MoSi4C5 [No. 156] / OFR2 / calculated bandgap energy 0.0 eV
Sn4Ge3Si3 [R3m] / HSE06 hybrid DFT (remark: doubtful) / calculated bandgap energy 0.2 eV
Ga2NSb [No. 8] / HSE06 hybrid DFT / calculated bandgap energy 0.0 eV
Cu2NiSr [No. 166] / HSE06 hybrid DFT / calculated bandgap energy 0.0 eV